[r2SCAN molecular dynamics] p(2×2)-reconstructed Ge(100) slab (initially adsorbate-free, tilted dimers) with HF added at an areal density of 3.1 nm⁻², recoil ejection of GeF from the surface, individual trajectory after a 6.811 eV surface-normal kick toward the vacuum on GeF as a whole, linked to the slab by 3 Ge–Ge bonds, its Ge located 1.66 Å below the uppermost atom, 1.28 nm² cell at 0 K: gain in potential energy (at 143.8 fs) = 4.83 eV, gain in potential energy (at 178.3 fs) = 5.17 eV, gain in potential energy (at 215.8 fs) = 5.36 eV
[r2SCAN molecular dynamics] freestanding monolayer h-BN, one impact of a neutral 5 eV F atom, at normal incidence onto a 0 K slab, trajectory passing 0.71 Å from B and 0.73 Å from N, both at the top, depths measured from the host's highest atom, positive downward, negative above (remark: one trajectory, not a mean): gain in potential energy (at 115 fs) = 1.48 eV, gain in potential energy (at 156.8 fs) = 1.85 eV, gain in potential energy (at 198.7 fs) = 1.16 eV
[r2SCAN molecular dynamics] monolayer of WSe2, one impact of a neutral 25 eV Xe atom, incident along the normal, aimed at a point 0.1 Å from the highest W atom, on a line that passes 1.84 Å from Se at the top and 1.87 Å from Se at the top, slab at 0 K, depths below the host's highest atom, negative above it (remark: one trajectory, not a mean): gain in potential energy (at 1.3 fs) = -0.03 eV, gain in potential energy (at 11.6 fs) = 0.06 eV, gain in potential energy (at 22.3 fs) = 0.81 eV, gain in potential energy (at 33.5 fs) = 3.92 eV, gain in potential energy (at 46.2 fs) = 11.49 eV, gain in potential energy (at 52.7 fs) = 14.75 eV
[r2SCAN molecular dynamics] initially bare Cu(110), then modified (added S: 1.4 per nm²), recoil ejection of S from the surface, kick along the outward normal to the S atom, which has 5 S-Cu bonds to the surface and is outermost, 0.72 nm² cell at 0 K, one trajectory after a recoil of 5.627 eV: gain in potential energy (at 9.2 fs) = 0.69 eV, gain in potential energy (at 19.82 fs) = 2.15 eV, gain in potential energy (at 33.22 fs) = 3.62 eV, gain in potential energy (at 48.09 fs) = 4.30 eV, gain in potential energy (at 71.66 fs) = 4.86 eV, gain in potential energy (at 101.38 fs) = 5.11 eV
[r2SCAN molecular dynamics] non-crystalline SiO2 with F, in reconstructed form, one impact of a neutral 50 eV Ar atom, normally incident, offset 0.1 Å from the centre of the widest interatomic gap at the top, straight-line path 1.84 Å from the F 0.5 Å below the top and 1.56 Å from the O 1.2 Å below the top, T_s = 0 K, depth positive into the host from its highest atom, negative above (remark: the total energy wasn't well conserved; one trajectory, not a mean; a learned potential made the glass): gain in potential energy (at 539.3 fs) = 13.09 eV
[r2SCAN molecular dynamics] initially bare β-Si3N4(10-10), then modified (added HF: 6.8 per nm²), recoil ejection of SiF2 from the surface, kick along the outward normal to the group SiF2 as a whole, which has 2 Si-N bonds to the surface and whose Si lies 2.26 Å below the highest atom, 1.32 nm² cell at 0 K, one trajectory after a recoil of 13.9 eV: gain in potential energy (at 8.44 fs) = 2.03 eV, gain in potential energy (at 17.39 fs) = 4.93 eV, gain in potential energy (at 30.89 fs) = 8.84 eV, gain in potential energy (at 50.39 fs) = 10.82 eV, gain in potential energy (at 80.39 fs) = 10.75 eV, gain in potential energy (at 113.39 fs) = 10.07 eV
[r2SCAN molecular dynamics] clean Si(100)-p(2×2) asymmetric-dimer surface after addition of 13.5 F/nm², one impact of a neutral 75 eV Ar atom, normally incident, offset 0.1 Å from the centre of the widest interatomic gap at the top, straight-line path 1.44 Å from the F 0.5 Å below the top and 0.89 Å from the Si 3.5 Å below the top, T_s = 0 K, depth positive into the host from its highest atom, negative above (remark: one trajectory, not a mean): gain in potential energy (at 0.7 fs) = -0.02 eV, gain in potential energy (at 4.1 fs) = 0.00 eV, gain in potential energy (at 7.5 fs) = 0.24 eV, gain in potential energy (at 10.9 fs) = 1.32 eV, gain in potential energy (at 14.4 fs) = 4.56 eV, gain in potential energy (at 17.9 fs) = 6.64 eV
[r2SCAN molecular dynamics] bare bixbyite In2O3(111), recoil ejection of O from the surface, kick 25° from the outward normal at a random open azimuth to the outermost O, which has 3 O-In bonds to the surface, 1.78 nm² cell at 0 K, single trajectory after a 7.03 eV recoil: gain in potential energy (at 7.05 fs) = 1.39 eV, gain in potential energy (at 14.23 fs) = 3.51 eV, gain in potential energy (at 25.15 fs) = 4.60 eV, gain in potential energy (at 38.99 fs) = 5.32 eV, gain in potential energy (at 58.45 fs) = 5.58 eV
[r2SCAN molecular dynamics] clean TiN(100) after replacing N with 2 O at 11.2 nm⁻², recoil ejection of O from the surface, one trajectory with 11.31 eV imparted along the outward normal to O lying 0.08 Å below the uppermost atom and held to the surface by 2 O-Ti bonds, 0.71 nm² surface cell at 0 K: gain in potential energy (at 56.5 fs) = 9.34 eV, gain in potential energy (at 72.25 fs) = 9.59 eV
[r2SCAN molecular dynamics] pristine amorphous HfO2 surface, recoil ejection of Hf from the surface, one trajectory with 19.41 eV imparted along the outward normal to Hf lying 1.85 Å below the uppermost atom and held to the surface by 5 Hf-O bonds, 1.19 nm² surface cell at 0 K (remark: may be off, as the trajectory didn't conserve energy well; a learned potential made the glass): gain in potential energy (at 13.03 fs) = 1.94 eV, gain in potential energy (at 23.82 fs) = 4.35 eV, gain in potential energy (at 38.51 fs) = 7.14 eV, gain in potential energy (at 54.97 fs) = 9.01 eV, gain in potential energy (at 72.49 fs) = 10.88 eV, gain in potential energy (at 98.27 fs) = 11.04 eV
[r2SCAN molecular dynamics] initially bare W(110), then modified (added H: 3.5 per nm²), recoil ejection of W from the surface, kick along the outward normal to the W atom, which has 10 W-W and 1 W-H bonds to the surface and lies 1.06 Å below the highest atom, 0.85 nm² cell at 0 K, one trajectory after a recoil of 11.21 eV: gain in potential energy (at 16.19 fs) = 1.20 eV, gain in potential energy (at 31.59 fs) = 2.70 eV, gain in potential energy (at 49.19 fs) = 4.37 eV, gain in potential energy (at 68.99 fs) = 6.14 eV, gain in potential energy (at 94.83 fs) = 7.78 eV, gain in potential energy (at 124.83 fs) = 9.00 eV
[r2SCAN molecular dynamics] clean MgO(100) after replacing O with 2 Cl at 5.7 nm⁻², recoil ejection of Mg from the surface, one trajectory with 11.52 eV imparted along the outward normal to Mg lying 1.42 Å below the uppermost atom and held to the surface by 6 Mg-Cl bonds, 1.41 nm² surface cell at 0 K: gain in potential energy (at 5.68 fs) = 0.46 eV, gain in potential energy (at 11.53 fs) = 1.23 eV, gain in potential energy (at 16.58 fs) = 1.64 eV, gain in potential energy (at 22.86 fs) = 2.52 eV, gain in potential energy (at 29.65 fs) = 4.13 eV, gain in potential energy (at 36.03 fs) = 5.55 eV